compound, space group, system, theory, remark, result
"CHF3/Si(100) adsorption system, bare p(2×2) substrate with buckled dimers", -, "non-dissociative adsorption, θ = 0.85 nm⁻²", r2SCAN+rVV10, -, deformation energy of the surface 0.00 eV; deformation energy of the adsorbate 0.00 eV; interaction energy of the deformed adsorbate and surface -0.27 eV; nonlocal dispersion term of the adsorption energy -0.14 eV; zero-point energy change on adsorption 0.01 eV; highest harmonic wavenumber of the adsorbate 3112 cm-1
"Cl-covered Mo(110) at a coverage of 3.6 Cl atoms/nm², starting from the clean surface", -, "removal of one surface atom as Mo(g), lateral cell area of 0.84 nm²", RPBE//r2SCAN+rVV10, not checked against measurements; an upper bound, "removal energy (at the easiest site found, with any ligands taken from the surface) 6.39 eV"
gas-phase dissociative electron attachment e⁻ + InMe3(OH2) → InMe3⁻ + H2O, -, -, CCSD(T)//ωB97X-D3(BJ), not checked against measurements, thermochemical threshold energy at 0 K 0.12 eV
"amorphous multicomponent oxide with In, Ga and Zn cations in a mole ratio of 1:3:2", -, "O atom (bonded to 1 Ga and 2 Zn; 2.65 Å from the defect) at an O vacancy holding one H (charge -1; as H on metal; the missing O was bonded to 1 In and 3 Ga; nearest metals Ga at 1.8 Å, Ga at 2.2 Å, In at 2.2 Å, Ga at 2.4 Å and Ga at 3.0 Å)", r²SCAN, "not checked against measurements; a learned potential made the glass; metals trap two of the electrons, and in HSE06 such forms are almost never as stable as charge +1; includes a lasting rearrangement of the glass; without the cell's charged background, about 0.2 eV higher per unit of positive charge; with the core hole its sign may differ", initial-state O 1s binding-energy shift (relative to its element's mean in the defect-free film) -0.56 eV; initial-state O 1s binding-energy shift (relative to the same atom without the defect) -0.43 eV
"aqueous cleavage of the Si-O bond of Si(OH)-O at a corner of the cage Si4O6, whose other corners bear H (a cluster model of SiO2) by OH⁻", -, "3 extra explicit H2O, [etchant] = 1 M, associative pathway", PBE0-D3(BJ)/SMD//B3LYP-D4, this method missed its lab check; the change with temperature is unreliable, "log10 of the Eyring rate per bond in s⁻¹ (80 °C, 1 mol/L of etchant) 3.1"
gaseous W(C6H6)(CO)3, -, name: (benzene)tricarbonyltungsten, binary-encounter-Bethe (BEB) theory on Hartree-Fock orbitals with an ωB97M-V threshold, not checked against measurements; Hartree-Fock's electronic state may differ from DFT's, peak total electron-impact ionization cross section 25.9 Å²; electron energy at the peak of the ionization cross section 79 eV
"Sr–Os pair (neutral atoms, isolated)", -, "lowest potential curve found, separated-atom asymptote set to zero", scalar-relativistic LDA, "not checked against measurements; lacks spin-orbit coupling, which matters here", interaction energy (1.1 Å apart) 136.3 eV; interaction energy (1.2 Å apart) 83.72 eV; interaction energy (1.3 Å apart) 50.93 eV; interaction energy (1.4 Å apart) 30.21 eV; interaction energy (1.5 Å apart) 17.12 eV; interaction energy (1.6 Å apart) 8.994 eV
Ta, Im-3m, "(9 9 -2) surface, unreconstructed, vicinal to (110)", r2SCAN+rVV10 on rescaled PBEsol geometries, not checked against measurements, surface energy 2.99 J/m²